Calculated properties

Hf3SSe4Te (#156), uniaxially strained by -0.5% along [11-20]; HSE06+D3(BJ); DOS near E_F (about ±0.2 eV): 0.120 states/eV per atom; ΔE vs. the undeformed cell: 0.227 meV/atom; applied uniaxial stress (σ > 0 for tension): -0.617 GPa
RuIr5 (#65), +3% biaxial strain parallel to (001); PBEsol; DOS near E_F (about ±0.2 eV): 0.928 states/eV per atom; ΔE vs. the undeformed cell: 48.96 meV/atom; half-trace of the in-plane stress tensor (compression negative): 17.82 GPa
ScZrRhCu (#216); HSE06; DOS near E_F (about ±0.2 eV): 0.570 states/eV per atom; mean Fermi velocity ⟨v_F⟩: 4.905 10⁵ m/s; Hill-averaged shear modulus G_H: 44.01 GPa; polycrystalline Young's modulus (Hill): 119.1 GPa; c11: 189.4 GPa; c12: 108.3 GPa
Nb2Mo3 (#166), external pressure of 4 GPa; r2SCAN+D3(BJ); DOS near E_F (about ±0.2 eV): 0.534 states/eV per atom
VNbMoP3 (#146); r2SCAN; DOS near E_F (about ±0.2 eV): 0.490 states/eV per atom
BaSrGaGe (#38); MS-B86bl; DOS near E_F (about ±0.2 eV): 0.464 states/eV per atom; mean Fermi velocity ⟨v_F⟩: 3.058 10⁵ m/s
PdAuSn4 (#123); HISS+SOC; DOS near E_F (about ±0.2 eV): 0.355 states/eV per atom
Ni3In (P63/mmc), -1.6% uniaxial strain along [1-100]; LDA; DOS near E_F (about ±0.2 eV): 1.143 states/eV per atom; degree of spin polarisation around E_F: -39.71 %; maximum atom-resolved spin moment: 0.173 μB
Hf2MoPd (#123); vdW-DF3-opt1; DOS near E_F (about ±0.2 eV): 0.640 states/eV per atom; mean Fermi velocity ⟨v_F⟩: 4.062 10⁵ m/s
lanthanum monogermanide (#62); WC; DOS near E_F (about ±0.2 eV): 0.853 states/eV per atom
Ti3VC2Ga2 (#156); r2SCAN+rVV10; DOS near E_F (about ±0.2 eV): 0.414 states/eV per atom
AlSn3Cu2 (Fmm2), -2.4% uniaxial strain along [010]; PBEsol+D3; DOS near E_F (about ±0.2 eV): 0.363 states/eV per atom
NbNiPt (#15), +1.5% biaxial strain parallel to (001); AM05; DOS near E_F (about ±0.2 eV): 0.719 states/eV per atom
Ru8Ga (#139); r2SCAN; DOS near E_F (about ±0.2 eV): 0.778 states/eV per atom
BePbGe2P4 (#82), in the BeCdGe2P4 lattice; MS0; DOS near E_F (about ±0.2 eV): 0.444 states/eV per atom
Cr2Pt (#227); LDA (VWN); DOS near E_F (about ±0.2 eV): 1.110 states/eV per atom
TiHfNi (#69); AM05; DOS near E_F (about ±0.2 eV): 1.200 states/eV per atom
SrZnSn (P63/mmc); r2SCAN+rVV10+SOC; DOS near E_F (about ±0.2 eV): 0.236 states/eV per atom
TaW3Nb2 (Cmm2); HISS; DOS near E_F (about ±0.2 eV): 0.627 states/eV per atom
Ti4O (#221), in the Zr4O lattice; r2SCAN; DOS near E_F (about ±0.2 eV): 0.860 states/eV per atom
Ti3Ir2CoAl3 (#189); optB88-vdW; DOS near E_F (about ±0.2 eV): 0.510 states/eV per atom; degree of spin polarisation around E_F: 16.20 %; maximum atom-resolved spin moment: 0.389 μB
RbBC (#194); PBEsol; DOS near E_F (about ±0.2 eV): 0.077 states/eV per atom; Hill-averaged shear modulus G_H: 96.53 GPa; polycrystalline Young's modulus (Hill): 229.3 GPa; c11: 379.0 GPa; c12: 74.76 GPa; c13: -0.85 GPa
Ti2IrSi3 (#123); HSEsol; DOS near E_F (about ±0.2 eV): 0.395 states/eV per atom
Y4PNS2 (#10); LDA; DOS near E_F (about ±0.2 eV): 0.293 states/eV per atom
BaAuIn5 (#123); AM05; DOS near E_F (about ±0.2 eV): 0.452 states/eV per atom
2H-tantalum disulfide (#194), +3% biaxial strain parallel to (0001); HSEsol; DOS near E_F (about ±0.2 eV): 0.697 states/eV per atom
lanthanum monosilicide (#62), in the ZrSi lattice; HSEsol; DOS near E_F (about ±0.2 eV): 0.543 states/eV per atom
inverse Heusler Fe2CoSi (F-43m); AM05; DOS near E_F (about ±0.2 eV): 0.447 states/eV per atom; mean Fermi velocity ⟨v_F⟩: 3.782 10⁵ m/s; degree of spin polarisation around E_F: 36.76 %; maximum atom-resolved spin moment: 2.573 μB
InAl3N3Sb (#156); r2SCAN+D4; DOS near E_F (about ±0.2 eV): 0.136 states/eV per atom
BaCuZnGa (#160); r2SCAN+SOC; DOS near E_F (about ±0.2 eV): 0.576 states/eV per atom; mean Fermi velocity ⟨v_F⟩: 4.602 10⁵ m/s
Ti2GaGe3 (#38), +2.4% biaxial strain parallel to (001); r2SCAN+SOC; DOS near E_F (about ±0.2 eV): 0.331 states/eV per atom; ΔE vs. the undeformed cell: 15.96 meV/atom; half-trace of the in-plane stress tensor (compression negative): 6.372 GPa
potassium peroxydicarbonate (#167); TM (remark: doubtful: the average over energy may be far from the value at the Fermi level itself, and can even change the other way); DOS near E_F (about ±0.2 eV): 1.080 states/eV per atom